Relaxed structures from a DFT study of Ru on Al's site in Al7BN8 (Cm)

They can include metastable forms and reference structures, such as a clean host or a free molecule. Learned potentials proposed many of the starting structures, and made any amorphous part.

A periodic cell (Al104B15N120Ru, atomic moments summing to 0.9 μB), relaxed in r2SCAN with forces of up to 0.14 eV/Å left:
240
Lattice="9.7746 -9.1373 5.2844 -9.7746 -9.1373 -5.2844 4.8652 -9.1373 -10.5552" pbc="T T T"
Al 0.061 -22.856 -13.133
Al 0.059 -19.794 -13.128
N -1.852 -19.681 -13.064
Al 0.054 -16.777 -13.076
Al -4.798 -16.747 -13.126
Al 0.054 -13.7 -13.14
N -1.838 -16.952 -12.84
N 0.813 -21.325 -12.289
N 0.657 -18.296 -12.252
N -4.235 -15.225 -12.262
N 0.802 -15.227 -12.284
B -2.448 -18.282 -12.191
Al -2.401 -15.219 -12.213
N 2.973 -21.322 -10.677
N 2.965 -15.227 -10.677
N -1.915 -12.184 -10.68
N -1.92 -18.308 -10.604
Al 4.865 -15.225 -10.552
Al -0.013 -12.18 -10.558
N 3.148 -24.368 -10.536
Al 0.123 -21.326 -10.53
Al -0.021 -18.29 -10.537
N 3.13 -18.275 -10.531
Al -4.902 -15.227 -10.549
N -1.757 -15.223 -10.498
Al 0.117 -15.225 -10.52
N 3.127 -12.178 -10.537
N 5.517 -25.892 -9.622
Al 2.497 -22.88 -9.645
N 5.491 -22.811 -9.636
N 0.612 -19.783 -9.626
Al 2.49 -19.768 -9.643
N 5.488 -19.82 -9.636
N 0.602 -16.78 -9.635
Al 2.483 -16.785 -9.646
N -4.283 -16.724 -9.631
Al -2.401 -16.727 -9.623
N 5.488 -16.721 -9.634
N -4.282 -13.726 -9.633
Al -2.402 -13.73 -9.629
N 0.607 -13.673 -9.634
Al 2.487 -13.667 -9.646
N 5.487 -13.727 -9.636
N 0.613 -10.682 -9.64
Al 2.497 -10.683 -9.647
N 5.489 -10.626 -9.628
Al 4.954 -22.859 -7.857
Al 0.068 -19.814 -7.852
Al 4.95 -19.786 -7.858
Al 9.834 -19.809 -7.851
Al 4.95 -16.762 -7.857
Al 0.065 -16.741 -7.855
Al 9.838 -16.74 -7.851
Al -4.821 -13.689 -7.855
Al 0.066 -13.711 -7.857
Al 4.952 -13.692 -7.858
Al -4.82 -10.668 -7.869
Al 0.072 -10.644 -7.863
N 3.037 -22.97 -7.798
N 7.913 -22.73 -7.801
N 7.915 -19.924 -7.798
N 3.035 -19.674 -7.8
N 3.032 -16.877 -7.804
N -1.851 -16.624 -7.786
N 7.92 -16.626 -7.797
N -1.852 -13.822 -7.791
N 7.918 -13.832 -7.794
N 3.034 -13.575 -7.804
N -6.736 -10.782 -7.814
N 3.034 -10.779 -7.803
Al 4.952 -10.665 -7.846
N -1.845 -10.529 -7.802
N 3.043 -7.488 -7.798
N 0.658 -21.324 -6.988
Al 2.498 -21.322 -6.982
N 5.699 -21.32 -7.013
B 7.327 -21.319 -6.994
N 10.418 -21.324 -6.991
N 0.818 -18.276 -7.017
B 2.449 -18.276 -7.002
N 5.54 -18.275 -6.996
Al 7.381 -18.273 -6.98
N 10.59 -18.275 -7.007
N -4.067 -15.223 -7.014
B -2.436 -15.224 -6.993
N 0.654 -15.225 -7
Al 2.495 -15.226 -6.994
N 5.704 -15.228 -7.018
B 7.335 -15.229 -6.995
N 10.428 -15.23 -6.987
B -7.321 -12.175 -7.002
N -4.232 -12.174 -6.994
Al -2.389 -12.174 -6.981
N 0.819 -12.177 -7.021
B 2.45 -12.174 -7.005
N 5.54 -12.183 -6.992
Al 7.382 -12.188 -6.97
N -4.055 -9.132 -7.037
B -2.432 -9.131 -7.01
N 0.654 -9.134 -6.991
Al 2.499 -9.133 -6.978
N 5.698 -9.147 -6.98
N 2.977 -18.274 -5.407
N 12.762 -18.266 -5.393
N -1.91 -15.225 -5.398
N 7.867 -15.231 -5.398
N -6.791 -12.175 -5.402
N 2.975 -12.171 -5.413
N -1.932 -9.124 -5.395
N 2.975 -6.089 -5.394
N 3.131 -21.32 -5.255
Al 5.007 -21.32 -5.255
Al 0.125 -18.274 -5.259
Al 4.876 -18.273 -5.282
N 8.02 -18.275 -5.254
Al 9.898 -18.273 -5.252
Al -0.011 -15.224 -5.285
N 3.135 -15.222 -5.273
Al 5.012 -15.227 -5.263
Al 9.766 -15.23 -5.272
Al -4.892 -12.182 -5.276
N -1.752 -12.176 -5.257
Al 0.124 -12.175 -5.266
Al 4.875 -12.183 -5.278
N -6.578 -9.206 -5.329
Al -4.714 -9.165 -5.282
Al -9.741 -9.12 -5.279
Al -0.017 -9.129 -5.277
Al 0.115 -6.091 -5.254
N 8.02 -12.19 -5.243
N 3.127 -9.13 -5.249
Al 5.002 -9.14 -5.235
N 0.61 -19.822 -4.359
Al 2.491 -19.827 -4.373
N 5.497 -19.77 -4.361
Al 7.378 -19.763 -4.364
Al -2.391 -16.782 -4.368
N 5.502 -16.777 -4.368
Al 7.382 -16.783 -4.367
N 0.611 -16.723 -4.371
Al 2.492 -16.712 -4.387
N 10.39 -16.726 -4.353
Al 12.272 -16.715 -4.359
N -4.272 -13.679 -4.359
Al -2.391 -13.67 -4.369
N 0.607 -13.723 -4.375
Al 2.487 -13.723 -4.4
N 5.504 -13.682 -4.367
Al 7.381 -13.681 -4.362
N -4.259 -10.693 -4.351
Al -2.383 -10.695 -4.357
N 0.603 -10.628 -4.36
Al 2.488 -10.621 -4.369
Al -2.432 -7.574 -4.36
N 0.602 -7.636 -4.355
Al 2.485 -7.642 -4.362
N 0.604 -4.544 -4.355
Al 2.488 -4.534 -4.363
N 10.388 -13.738 -4.35
N 5.486 -10.694 -4.344
Al 7.368 -10.716 -4.331
Al -7.28 -10.622 -4.348
Ru -7.051 -7.579 -4.29
N -4.376 -7.587 -4.349
Al 0.074 -16.754 -2.591
Al 9.849 -16.761 -2.577
Al 4.956 -16.736 -2.595
N 3.044 -16.614 -2.557
N 3.04 -13.789 -2.585
Al 0.07 -13.683 -2.596
Al 4.955 -13.711 -2.595
Al 9.848 -13.696 -2.572
Al 0.078 -10.668 -2.578
Al 4.95 -10.648 -2.57
Al 0.063 -7.598 -2.58
Al 4.954 -7.621 -2.57
Al 0.07 -4.575 -2.576
N -1.841 -16.875 -2.528
N 7.933 -16.875 -2.521
N -1.844 -13.576 -2.526
N 7.929 -13.583 -2.514
N -1.836 -10.786 -2.518
N 7.924 -10.794 -2.5
N 3.034 -10.522 -2.522
N 3.037 -7.731 -2.519
N -1.865 -7.489 -2.527
N -1.849 -4.695 -2.522
N 3.036 -4.439 -2.517
N 0.815 -15.213 -1.772
B 2.451 -15.172 -1.78
N 0.664 -18.263 -1.721
Al 2.497 -18.25 -1.742
Al -2.368 -15.228 -1.704
N 5.553 -15.228 -1.733
Al 7.389 -15.23 -1.705
N 10.593 -15.231 -1.726
B 12.227 -15.228 -1.709
B -2.424 -12.186 -1.718
N 0.664 -12.18 -1.719
Al 2.504 -12.174 -1.717
N 5.71 -12.186 -1.733
B 7.34 -12.187 -1.708
Al -2.375 -9.146 -1.697
N 0.821 -9.13 -1.737
B 2.453 -9.128 -1.72
N 5.543 -9.136 -1.71
Al 7.385 -9.139 -1.694
B -2.434 -6.088 -1.716
N 0.655 -6.088 -1.715
Al 2.498 -6.087 -1.7
Al -2.38 -3.043 -1.705
N 0.824 -3.039 -1.735
N 2.99 -15.095 -0.303
N 7.864 -12.187 -0.11
N 2.983 -9.129 -0.121
Al 0.173 -15.224 0.004
Al 4.861 -15.2 -0.033
N 8.002 -15.236 0.033
Al 0.005 -12.179 -0.003
N 3.146 -12.162 0.013
Al 5.02 -12.176 0.024
Al 9.764 -12.183 0.009
Al 0.139 -9.133 0.023
Al 4.883 -9.133 0.005
N 8.023 -9.137 0.03
N 3.139 -6.085 0.024
Al 5.017 -6.089 0.027
Al 0.139 -3.037 0.024
Al 2.499 -13.651 0.892
N 5.494 -13.732 0.921
Al 7.376 -13.736 0.919
Al 2.502 -10.683 0.911
N 5.505 -10.63 0.926
Al 7.386 -10.626 0.919
Al 2.504 -7.577 0.915
N 5.503 -7.637 0.924
Al 2.503 -4.595 0.917
Al 9.85 -10.642 2.706
N 7.934 -10.534 2.763
B 7.357 -9.132 3.564

A periodic cell (Al104B15N120Ru, charge +2, atomic moments summing to 0.9 μB), relaxed in r2SCAN with forces of up to 0.15 eV/Å left:
240
Lattice="9.7746 -9.1373 5.2844 -9.7746 -9.1373 -5.2844 4.8652 -9.1373 -10.5552" pbc="T T T"
N -1.693 -16.471 -13.21
Al 0.071 -22.866 -13.139
Al 0.069 -19.793 -13.116
Al -4.771 -16.762 -13.112
Al 0.072 -13.653 -13.136
N -1.887 -19.698 -13.016
N 0.804 -21.323 -12.288
N 0.628 -18.251 -12.29
N -4.226 -15.225 -12.276
N 0.842 -15.172 -12.28
Al -2.413 -15.035 -12.235
B -2.576 -18.694 -12.049
N 2.968 -21.327 -10.678
N -1.939 -18.349 -10.696
N 2.972 -15.223 -10.676
N -1.913 -12.173 -10.682
Al -0.012 -18.29 -10.564
Al -4.903 -15.228 -10.555
Al -0.012 -12.169 -10.556
N 3.159 -24.379 -10.529
Al 0.124 -21.337 -10.527
N 3.117 -18.275 -10.539
N -1.756 -15.23 -10.545
Al 0.125 -15.216 -10.532
N 3.129 -12.175 -10.531
N 0.584 -16.784 -9.655
Al -2.412 -16.725 -9.662
N 5.587 -25.901 -9.633
Al 2.494 -22.885 -9.646
N 5.502 -22.812 -9.634
N 0.6 -19.778 -9.643
Al 2.486 -19.769 -9.646
N 5.487 -19.82 -9.641
Al 2.479 -16.784 -9.65
N -4.283 -16.734 -9.65
N 5.486 -16.726 -9.639
N -4.274 -13.733 -9.645
Al -2.392 -13.727 -9.634
N 0.602 -13.671 -9.637
Al 2.484 -13.666 -9.645
N 5.491 -13.729 -9.635
N 0.608 -10.676 -9.635
Al 2.482 -10.686 -9.648
N 5.489 -10.634 -9.624
Al 4.94 -22.846 -7.859
Al 0.077 -19.812 -7.856
Al 4.947 -19.779 -7.862
Al 9.839 -19.787 -7.852
Al 4.945 -16.767 -7.864
Al 0.062 -16.744 -7.865
Al 9.839 -16.737 -7.854
Al -4.815 -13.694 -7.864
Al 0.068 -13.717 -7.858
Al 4.941 -13.713 -7.86
Al -4.809 -10.679 -7.878
Al 4.911 -10.719 -7.861
Al 0.069 -10.648 -7.86
N 3.038 -22.974 -7.8
N 7.927 -22.615 -7.798
N 7.918 -19.89 -7.801
N 3.03 -19.674 -7.805
N 3.026 -16.878 -7.809
N -1.855 -16.635 -7.823
N 7.92 -16.622 -7.801
N 7.926 -13.853 -7.804
N -1.85 -13.832 -7.803
N 3.027 -13.582 -7.802
N -6.726 -10.782 -7.806
N 3.022 -10.79 -7.8
N -1.849 -10.533 -7.804
N 3.084 -7.511 -7.805
N 0.661 -21.324 -6.995
Al 2.5 -21.321 -6.983
N 5.702 -21.311 -7.02
B 7.339 -21.267 -7.003
N 10.431 -21.293 -6.984
N 0.818 -18.275 -7.023
B 2.447 -18.275 -7.007
N 5.536 -18.272 -6.998
Al 7.376 -18.259 -6.98
N 10.598 -18.263 -7.004
B 7.335 -15.25 -7.001
N -4.066 -15.229 -7.026
B -2.438 -15.229 -7.006
N 0.651 -15.233 -7.003
Al 2.49 -15.233 -6.99
N 5.704 -15.237 -7.02
N 10.431 -15.231 -6.982
Al 7.369 -12.275 -6.951
B -7.318 -12.185 -7.008
N -4.229 -12.181 -6.998
Al -2.387 -12.183 -6.986
N 0.813 -12.184 -7.016
B 2.438 -12.191 -6.998
N 5.535 -12.204 -6.989
N 5.73 -9.214 -6.972
N -4.059 -9.138 -7.047
B -2.424 -9.142 -7.024
N 0.653 -9.137 -6.991
Al 2.491 -9.143 -6.983
N 2.978 -18.276 -5.407
N 12.77 -18.265 -5.384
N -1.908 -15.234 -5.411
N 7.865 -15.239 -5.399
N -6.786 -12.178 -5.394
N 2.97 -12.18 -5.404
N -1.93 -9.144 -5.403
N 2.979 -6.096 -5.4
N 3.14 -21.324 -5.258
Al 5.016 -21.318 -5.262
Al 0.13 -18.274 -5.264
Al 4.878 -18.276 -5.286
N 8.02 -18.272 -5.256
Al 9.895 -18.269 -5.253
Al -0.01 -15.232 -5.288
N 3.134 -15.226 -5.266
Al 5.011 -15.233 -5.266
Al 9.764 -15.237 -5.271
Al -4.885 -12.196 -5.282
N -1.756 -12.188 -5.259
Al 0.119 -12.186 -5.262
Al 4.865 -12.196 -5.273
N -6.595 -9.194 -5.289
Al -4.657 -9.167 -5.29
Al -9.755 -9.148 -5.287
Al -0.015 -9.141 -5.279
N 3.118 -9.141 -5.255
Al 0.134 -6.088 -5.262
N 8.017 -12.208 -5.239
Al 4.975 -9.153 -5.211
N 0.618 -19.82 -4.359
Al 2.497 -19.831 -4.381
N 5.499 -19.772 -4.365
Al 7.38 -19.759 -4.367
Al -2.39 -16.783 -4.371
N 5.497 -16.78 -4.367
Al 7.378 -16.788 -4.369
N 0.617 -16.726 -4.364
Al 2.494 -16.719 -4.39
Al 12.266 -16.723 -4.356
N -4.269 -13.686 -4.362
Al -2.389 -13.683 -4.373
N 0.606 -13.734 -4.366
Al 2.484 -13.736 -4.389
N 5.5 -13.686 -4.365
Al 7.38 -13.701 -4.354
N 10.39 -13.744 -4.351
Al -2.383 -10.71 -4.358
N 0.597 -10.637 -4.359
Al 2.477 -10.632 -4.367
Ru -7.031 -7.587 -4.364
N -4.298 -7.58 -4.405
Al -2.364 -7.577 -4.39
N 0.596 -7.641 -4.361
Al 2.479 -7.647 -4.366
N 0.615 -4.542 -4.361
Al 2.495 -4.534 -4.367
N 10.392 -16.728 -4.348
Al 7.368 -10.756 -4.305
Al -7.297 -10.675 -4.338
N -4.282 -10.696 -4.343
N 5.492 -10.702 -4.345
Al 0.071 -16.76 -2.593
Al 9.845 -16.766 -2.576
Al 4.966 -16.735 -2.598
Al 0.065 -13.686 -2.592
Al 4.964 -13.71 -2.594
Al 9.856 -13.699 -2.573
Al 0.072 -10.669 -2.578
Al 4.948 -10.65 -2.567
Al -4.648 -7.551 -2.586
Al 0.067 -7.6 -2.582
Al 4.956 -7.625 -2.577
Al 0.086 -4.575 -2.581
N -1.836 -16.874 -2.525
N 7.93 -16.881 -2.521
N 3.042 -16.614 -2.529
N 3.039 -13.823 -2.544
N -1.847 -13.581 -2.522
N 7.937 -13.582 -2.517
N -1.85 -10.787 -2.519
N 7.932 -10.793 -2.5
N 3.035 -10.53 -2.529
N 3.038 -7.737 -2.531
N -1.871 -7.482 -2.533
N -1.828 -4.679 -2.519
N 3.041 -4.436 -2.519
Al 2.491 -18.274 -1.765
N 0.832 -15.223 -1.756
B 2.437 -15.195 -1.8
N 0.668 -18.267 -1.714
Al -2.37 -15.233 -1.701
N 5.564 -15.223 -1.744
Al 7.404 -15.227 -1.715
N 10.608 -15.239 -1.733
B 12.237 -15.226 -1.709
B -2.426 -12.191 -1.717
N 0.661 -12.184 -1.719
Al 2.5 -12.172 -1.714
N 5.713 -12.186 -1.735
B 7.348 -12.187 -1.705
Al -2.377 -9.141 -1.705
N 0.818 -9.133 -1.742
B 2.453 -9.13 -1.724
N 5.546 -9.137 -1.719
Al 7.386 -9.136 -1.698
B -2.405 -6.052 -1.708
N 0.659 -6.091 -1.719
Al 2.501 -6.092 -1.708
Al -2.37 -3.029 -1.703
N 0.834 -3.038 -1.735
N 3.028 -15.123 -0.218
N 7.874 -12.178 -0.114
N 2.986 -9.127 -0.132
Al 0.165 -15.208 0.007
Al 4.949 -15.175 -0.035
N 8.022 -15.219 0.019
Al 0.001 -12.176 -0.004
N 3.153 -12.155 0.007
Al 5.031 -12.162 0.022
Al 9.774 -12.179 0.004
Al 0.133 -9.134 0.017
Al 4.887 -9.129 0
N 8.029 -9.132 0.023
Al 0.006 -6.091 0.001
N 3.143 -6.092 0.015
Al 5.02 -6.095 0.019
Al 0.134 -3.052 0.016
N 5.516 -13.713 0.928
Al 7.405 -13.723 0.921
Al 2.5 -13.596 0.929
Al 2.504 -10.666 0.908
N 5.51 -10.622 0.924
Al 7.391 -10.618 0.917
Al 2.503 -7.58 0.909
N 5.505 -7.638 0.923
Al 2.504 -4.615 0.911
Al 9.851 -10.646 2.7
N 7.942 -10.523 2.762
B 7.359 -9.127 3.558

A periodic cell (Al104B15N120Ru, charge -4, atomic moments summing to 0.9 μB), relaxed in r2SCAN with forces of up to 0.17 eV/Å left:
240
Lattice="9.7746 -9.1373 5.2844 -9.7746 -9.1373 -5.2844 4.8652 -9.1373 -10.5552" pbc="T T T"
N -1.88 -19.708 -13.177
Al -4.789 -16.697 -13.175
Al 0.052 -22.835 -13.137
Al 0.046 -19.755 -13.139
Al -0.028 -16.757 -13.123
Al -0.023 -13.731 -13.137
B -2.569 -18.245 -12.814
N -1.798 -17.091 -12.516
Al -2.402 -15.262 -12.397
N 0.802 -21.309 -12.296
N 0.826 -15.229 -12.279
N 0.645 -18.287 -12.225
N -4.271 -15.201 -12.241
N 2.984 -21.305 -10.694
N 2.995 -15.22 -10.676
N 3.108 -24.321 -10.574
Al -0.031 -12.174 -10.567
N 3.118 -12.19 -10.555
N -1.923 -12.124 -10.629
Al 0.121 -21.301 -10.535
Al -0.047 -18.259 -10.478
N 3.141 -18.262 -10.531
Al -4.89 -15.209 -10.546
N -1.775 -15.173 -10.54
Al 0.087 -15.22 -10.545
N -1.772 -18.286 -9.958
N 5.23 -25.919 -9.668
Al 2.498 -22.859 -9.656
Al 2.504 -19.762 -9.651
Al 2.494 -16.767 -9.653
Al -2.403 -13.705 -9.656
Al 2.478 -13.674 -9.661
Al 2.482 -10.69 -9.677
N 5.465 -10.654 -9.675
N 5.456 -22.809 -9.629
N 0.656 -19.797 -9.62
N 5.484 -19.813 -9.627
N -4.279 -16.706 -9.634
Al -2.383 -16.653 -9.585
N 0.647 -16.727 -9.627
N 5.5 -16.724 -9.633
N -4.287 -13.699 -9.624
N 0.606 -13.664 -9.643
N 5.489 -13.732 -9.64
N 0.605 -10.676 -9.649
Al 0.049 -19.816 -7.87
Al 9.818 -19.815 -7.86
Al 0.042 -16.72 -7.877
Al 4.954 -16.749 -7.856
Al 9.835 -16.735 -7.862
Al -4.815 -13.674 -7.852
Al 0.058 -13.702 -7.871
Al 4.951 -13.689 -7.864
Al 4.922 -10.679 -7.901
Al 0.081 -10.634 -7.87
N 3.026 -22.952 -7.806
Al 4.957 -22.846 -7.85
Al 4.953 -19.769 -7.847
N 7.915 -19.849 -7.794
N 3.036 -19.657 -7.799
N 3.043 -16.866 -7.808
N 7.919 -16.6 -7.798
N -1.852 -13.786 -7.793
N 7.91 -13.814 -7.795
N 3.035 -13.575 -7.821
N -6.752 -10.796 -7.846
N 3.016 -10.784 -7.827
Al -4.839 -10.645 -7.848
N -1.833 -10.512 -7.799
N 3.017 -7.451 -7.767
N 7.873 -22.549 -7.688
N -1.871 -16.512 -7.712
N 5.663 -9.163 -7.085
N 0.656 -21.321 -6.99
Al 2.496 -21.317 -6.99
N 5.671 -21.283 -6.994
B 7.332 -21.302 -6.978
N 10.407 -21.329 -6.999
N 0.799 -18.266 -7.033
B 2.447 -18.275 -7.013
N 5.541 -18.25 -6.986
N 10.571 -18.272 -7.027
Al 7.384 -18.242 -6.972
N -4.082 -15.209 -7.007
B -2.425 -15.219 -6.976
N 0.651 -15.211 -7
Al 2.489 -15.22 -7.005
N 5.705 -15.216 -7.013
B 7.345 -15.208 -7.001
N 10.419 -15.219 -7.009
B -7.316 -12.178 -7.016
N -4.232 -12.157 -6.991
Al -2.389 -12.153 -6.986
N 0.818 -12.17 -7.028
B 2.45 -12.16 -7.016
N 5.527 -12.176 -7.003
Al 7.369 -12.148 -6.981
N -4.029 -9.129 -7.026
B -2.417 -9.13 -7.007
N 0.683 -9.132 -7
Al 2.53 -9.118 -6.983
N 2.97 -18.268 -5.423
N 12.722 -18.297 -5.443
N -1.917 -15.198 -5.363
N 7.884 -15.22 -5.401
N -6.803 -12.202 -5.438
N 2.984 -12.169 -5.438
N -6.569 -9.233 -5.383
N -1.863 -9.139 -5.407
N 2.977 -6.082 -5.382
N 3.125 -21.312 -5.262
Al 0.106 -18.272 -5.278
Al 4.872 -18.256 -5.273
Al 9.915 -18.256 -5.257
Al -0.019 -15.213 -5.286
N 3.133 -15.218 -5.287
Al 5.01 -15.219 -5.255
Al 9.794 -15.226 -5.275
Al -4.907 -12.152 -5.278
N -1.745 -12.162 -5.261
Al 0.13 -12.166 -5.27
Al 4.885 -12.186 -5.278
Al -4.767 -9.138 -5.263
Al 0.022 -9.134 -5.286
N 3.182 -9.14 -5.259
Al 5.103 -9.136 -5.274
Al 0.14 -6.094 -5.258
Al 5.003 -21.296 -5.246
N 8.028 -18.245 -5.246
N 8.011 -12.171 -5.245
N -1.731 -6.103 -5.246
N 0.599 -19.82 -4.383
Al 2.481 -19.824 -4.381
Al -2.396 -16.782 -4.382
N 5.507 -16.762 -4.359
Al 7.387 -16.762 -4.356
N 0.596 -16.722 -4.388
Al 2.48 -16.712 -4.4
N 10.433 -16.719 -4.364
Al 12.374 -16.704 -4.373
N -4.286 -13.664 -4.364
N 0.609 -13.714 -4.384
Al 2.49 -13.713 -4.412
N 5.512 -13.683 -4.355
Al 7.391 -13.678 -4.357
N 10.381 -13.72 -4.357
Al -2.402 -13.643 -4.367
N -4.24 -10.687 -4.351
Al -2.379 -10.672 -4.365
Al -7.289 -10.577 -4.448
N 0.641 -10.63 -4.361
Al 2.528 -10.624 -4.363
Al -2.369 -7.598 -4.357
N 0.642 -7.643 -4.358
Al 2.531 -7.649 -4.37
N 0.622 -4.545 -4.359
Al 2.501 -4.532 -4.368
N 5.488 -19.743 -4.345
Al 7.374 -19.73 -4.346
N 5.487 -10.708 -4.338
N -4.205 -7.642 -4.348
Al 7.377 -10.738 -4.226
Ru -7.068 -7.377 -4.022
Al 0.062 -16.757 -2.598
Al 9.878 -16.755 -2.59
Al 4.949 -16.736 -2.57
N 3.036 -16.634 -2.603
N 3.047 -13.764 -2.629
Al 0.071 -13.682 -2.598
Al 4.95 -13.736 -2.562
Al 9.845 -13.695 -2.575
Al 0.092 -10.669 -2.581
Al 4.952 -10.666 -2.56
Al 0.089 -7.607 -2.58
Al 4.967 -7.619 -2.579
Al 0.073 -4.588 -2.588
N -1.857 -16.875 -2.544
N 7.956 -16.871 -2.524
N -1.85 -13.554 -2.539
N 7.931 -13.616 -2.511
N -1.823 -10.772 -2.524
N 3.039 -10.534 -2.5
N 3.051 -7.738 -2.516
N -1.816 -7.498 -2.513
N -1.835 -4.704 -2.521
N 3.045 -4.448 -2.529
N 7.908 -10.895 -2.402
N 0.652 -18.276 -1.756
N 0.782 -15.219 -1.794
B 2.454 -15.206 -1.77
Al 7.401 -9.13 -1.752
N 0.816 -3.051 -1.758
Al 2.499 -18.24 -1.721
Al -2.375 -15.213 -1.726
N 5.545 -15.246 -1.687
Al 7.379 -15.246 -1.682
N 10.593 -15.223 -1.73
B 12.23 -15.24 -1.722
B -2.419 -12.17 -1.723
N 0.666 -12.181 -1.722
Al 2.512 -12.217 -1.673
N 5.691 -12.203 -1.707
B 7.343 -12.189 -1.664
B 2.469 -9.153 -1.712
Al -2.393 -9.132 -1.696
N 0.839 -9.137 -1.733
N 5.554 -9.138 -1.725
B -2.437 -6.089 -1.717
N 0.678 -6.093 -1.719
Al 2.517 -6.089 -1.707
Al -2.397 -3.058 -1.725
N 2.979 -15.085 -0.399
N 7.864 -12.221 -0.074
N 2.989 -9.147 -0.118
Al 0.005 -18.274 -0.029
Al 0.17 -15.229 0.007
Al 0.025 -12.188 0.004
Al 4.969 -12.23 0.046
Al 9.758 -12.196 0.005
Al 4.889 -9.152 -0.006
Al 0.145 -9.136 0.022
N 8.004 -9.14 0.007
Al 0.015 -6.092 -0.004
N 3.137 -6.092 0.028
Al 5.013 -6.08 0.026
Al 0.131 -3.056 -0.003
Al 4.775 -15.294 0.063
N 3.106 -12.233 0.069
N 5.486 -13.761 0.938
Al 7.35 -13.771 0.933
Al 2.504 -10.728 0.929
N 5.493 -10.652 0.913
Al 7.371 -10.643 0.9
Al 2.513 -7.589 0.912
N 5.495 -7.641 0.911
Al 2.503 -4.587 0.905
Al 2.497 -13.887 1.005
Al 9.843 -10.65 2.683
N 7.923 -10.546 2.74
B 7.339 -9.143 3.559

A periodic cell (Al41B6N48Ru, charge -4, atomic moments summing to 0.9 μB), relaxed in r2SCAN with forces of up to 0.24 eV/Å left:
96
Lattice="9.7657 0 0.0055 4.8829 -9.1373 0.0027 -0.0177 0 -10.5579" pbc="T T T"
Al 4.934 -9.12 -10.532
Al 9.905 -9.133 -10.523
Al 5.079 -6.09 -10.513
Al 9.689 -6.095 -10.498
N 12.926 -6.071 -10.547
N 8.029 -3.059 -10.5
Al 9.89 -3.057 -10.51
Al 4.88 -3.022 -10.541
N 10.491 -7.619 -9.65
Al 2.537 -1.514 -9.695
N 5.586 -1.541 -9.665
N 5.344 -7.633 -9.606
Al 12.356 -7.584 -9.636
Al 7.406 -4.684 -9.565
Al 2.519 -4.597 -9.644
N 10.419 -4.576 -9.626
N 5.472 -4.508 -9.624
Al 7.432 -1.552 -9.639
N 10.403 -1.5 -9.625
Ru 7.721 -7.179 -9.341
N 3.194 -1.875 -8.051
Al 9.726 -7.599 -7.889
Al 9.765 -4.609 -7.88
Al 4.966 -1.56 -7.912
Al 4.99 -7.572 -7.846
N 3.036 -4.808 -7.773
Al 4.962 -4.558 -7.848
N 7.969 -1.554 -7.788
Al 9.893 -1.527 -7.834
N 12.814 -7.492 -7.745
N 7.905 -4.222 -7.692
N 7.925 -7.947 -7.363
Al 7.409 -6.05 -7.173
Al 12.237 -9.11 -6.975
N 5.536 -6.059 -6.96
N 10.597 -6.107 -6.997
B 12.222 -6.126 -7.02
Al 2.502 -3.157 -7.026
N 10.425 -3.074 -6.983
N 5.731 -3.015 -6.982
B 7.36 -2.986 -6.972
N 5.517 -0.022 -7.016
N 5.679 -9.123 -6.9
B 7.183 -8.852 -6.621
N 12.753 -6.101 -5.35
N 7.866 -2.968 -5.363
Al 9.717 -9.12 -5.307
Al 4.879 -6.073 -5.27
Al 9.861 -6.086 -5.279
N 7.993 -6.044 -5.301
N 3.108 -3.054 -5.263
Al 9.752 -3.051 -5.278
Al 4.985 -3.014 -5.27
Al 4.942 -9.134 -5.188
N 12.852 -9.121 -5.216
N 2.918 -0.027 -5.232
N 10.357 -7.631 -4.362
Al 7.371 -7.52 -4.356
Al 2.488 -4.553 -4.371
N 5.481 -4.556 -4.368
Al 7.363 -4.548 -4.443
N 10.382 -4.547 -4.355
N 5.483 -7.574 -4.343
Al 12.233 -7.624 -4.34
Al 2.456 -1.595 -4.322
N 10.344 -1.557 -4.328
N 5.464 -1.472 -4.348
Al 7.347 -1.473 -4.326
N 7.913 -4.612 -2.654
Al 4.957 -7.606 -2.56
Al 9.836 -7.591 -2.567
N 7.932 -7.477 -2.572
Al 9.818 -4.588 -2.571
Al 4.95 -4.541 -2.585
Al 4.939 -1.519 -2.558
N 12.814 -7.735 -2.516
N 3.041 -4.453 -2.55
N 3.028 -1.671 -2.532
Al 9.836 -1.515 -2.543
N 7.924 -1.396 -2.499
N 5.69 -6.064 -1.775
B 7.357 -6.002 -1.796
N 5.561 -9.127 -1.723
Al 7.411 -9.095 -1.676
N 10.615 -9.129 -1.746
N 10.444 -6.09 -1.71
Al 12.275 -6.086 -1.684
B 2.474 -3.056 -1.712
Al 7.399 -3.069 -1.665
N 10.581 -3.052 -1.73
N 5.552 -3.037 -1.718
B 7.36 -0.007 -1.697
N 7.916 -5.831 -0.46
N 2.997 -3.085 -0.206
N 7.924 -0.012 -0.149
N 3.228 -0.103 -0.048
